tetragonal Hf5Ga3 in I4/mcm was studied in r2SCAN, where its largest atomic moment equals 0.44 μB, its magnetisation equals 0.22 T, its size of the spin polarisation at Fermi level equals 13 % and its lead of parallel spins over the best other order equals 7 meV per magnetic atom.
Within r2SCAN, TaFePd6 in P4/mmm is found to have a largest atomic moment of 3.59 μB, a magnetisation of 0.00 T, a size of the spin polarisation at Fermi level of 0.00 % and a lead of parallel spins over the best other order of -42.7 meV per magnetic atom.
tetragonal Ti2CuSb3 in P-4m2 was studied in r2SCAN (remark: the magnetic order is undecided), where its largest atomic moment equals 0.17 μB, its magnetisation equals 0.04 T, its size of the spin polarisation at Fermi level equals 15 % and its lead of parallel spins over the best other order equals 0.0 meV per magnetic atom.
orthorhombic SrV2O5 in Pmmn was studied in r2SCAN, where its largest atomic moment equals 0.69 μB, its magnetisation equals 0.00 T and its lead of parallel spins over the best other order equals -21 meV per magnetic atom.